First-principles data

According to r2SCAN, a neutral In-on-Y antisite in Y2Cu3InGa4 in P-4m2 (30-atom cell) has an avg. 1NN radial relaxation around the defect (+ outward, − inward) of 0.028 Å and a maximum atomic displacement in the host lattice of 0.113 Å. At the HSE06 level, double perovskite Cl6Cs2NaSb in Fm-3m, no. 225 shows a lattice parameter along the a axis of 10.88 Å. In experiments on Cl6Cs2NaSb (Fm-3m), a = 10.77 Å (cubic, powder X-ray diffraction). According to mTASK, a free-standing 2D crystal of NbS2Se2W in C2/m, no. 12 (2-layer stack) has a vacuum work function of 5.5 eV. At the PBEsol level, the (11-20) face of GeLaRh in P63/mmc, no. 194 (t_film = 4.2 Å) shows a vacuum work function of 3.8 eV. At the r2SCAN level, SSe3SnTi in Pm, no. 6 (remark: doubtful: it includes the strain energy of another functional's geometry) shows a ΔEf of -0.8 eV per atom. According to SCAN+rVV10, CuMgSb in Pnma, no. 62 has a density of states within about 0.4 eV of the Fermi energy of 0.135 states/eV per atom. At the r2SCAN level, a thin film exposing the (100) face of AuGe2LaPd (ca. 9 Å thick, in the ordered crystal's own setting, outermost Au sites occupied by Cu) shows a vacuum work function of 4.0 eV. At the r2SCAN level, a neutral Cd-on-Te antisite (next to 4 Cd) in Mg3Cd3Se4Te2 in P3m1 (48-atom cell) shows an avg. 1NN radial relaxation around the defect (+ outward, − inward) of -0.004 Å and a maximum atomic displacement in the host lattice of 0.181 Å. According to r²SCAN+rVV10, the point defect Zn_Cu in CoCuIn2 in P4/mmm, no. 123 (sublattice concentration 1/8) has a density of states within about 0.4 eV of the Fermi energy of 0.337 states/eV per atom, a total magnetic moment per cell of 0.000 μB and a max. atomic spin moment ms of 1.188 μB. At the WC level, Y2ZnIn in Fm-3m shows a density of states within about 0.2 eV of the Fermi energy of 0.753 states/eV per atom and a ⟨vF⟩ of 3.137 10⁵ m/s. At the PBEsol level, the (110) face of tetragonal rutile O2V (t_film = 6.4 Å) shows a net magnetization of 0.3 μ_B/atom. According to PET-MAD-S 1.6 (machine-learned potential), a neutral W vacancy (site 2 of 3) in W3SnS7Se in P3m1 (36-atom cell, from the pure elements) (remark: doubtful: it includes the strain energy of another functional's geometry) has a defect formation enthalpy ΔHf of 5.3 eV. According to r²SCAN+SOC, the point defect Ti_Si in fluorite-type CoSi2 in Fm-3m, no. 225 (sublattice concentration 1/16) has a substitution energy of -0.1 eV. According to PBEsol, Ca substituting for Ir in IrO2 in P42/mnm (1 in 8) has a substitution energy of -3.3 eV. According to MACE-MPA-0 (machine-learned potential), the point defect Zn_Cu in 2H-AlCuO2 (sublattice concentration 1/8) has a substitution energy of -0.1 eV. According to HSE06, ordered Sn0.5Si0.4Ge0.1 in Cm, no. 8 (remark: doubtful: it includes the strain energy of another functional's geometry) has a ΔEf of 0.1 eV per atom. At the GAM level, the point defect Sb_Bi in AgBi2Pt in P-3m1, no. 164 (sublattice concentration 1/18) shows a density of states within about 0.4 eV of the Fermi energy of 0.359 states/eV per atom. According to SevenNet-l3i5 (machine-learned potential), a neutral Li interstitial in Zn2SeTe in Cm (36-atom cell, from the pure elements) has a defect formation enthalpy ΔHf of -1.1 eV. According to HSE06, the (10-11) surface of Yb5Si3 in P63/mcm (11.9 Å film) has a vacuum work function of 2.7 eV. At the PET-OMat-S (machine-learned potential) level, Fe6InGaB in P-6 shows a ΔEf of 0.0 eV per atom. At the r2SCAN level, Cd15Mg6Sb2Te19 in P1, no. 1 (large pair separation) shows a d_min(Sb–Sb) of 7.840 Å. According to PET-OMat-S (machine-learned potential), Ge3SSeTe in Cm has a VRH shear modulus G of 18.80 GPa, a Young's modulus (Voigt–Reuss–Hill average) of 47.20 GPa, a ν (Hill average) of 0.256, a vL (polycrystal) of 3.344 km/s, a transverse sound velocity vt of the polycrystalline aggregate of 1.916 km/s and a Debye temperature from elastic constants of 217.7 K. At the vdW-DF2 level, the (100) face of AgAl2Cu4 in I4/mmm, no. 139 (t_film = 7.5 Å) (remark: doubtful: it includes the strain energy of another functional's geometry) shows a surface energy per unit area of 1.2 J/m2. At the HSE06 level, the (010) face of BaLa5Sb6 in C2/m, no. 12 (t_film = 13.9 Å) shows a vacuum work function of 4.0 eV.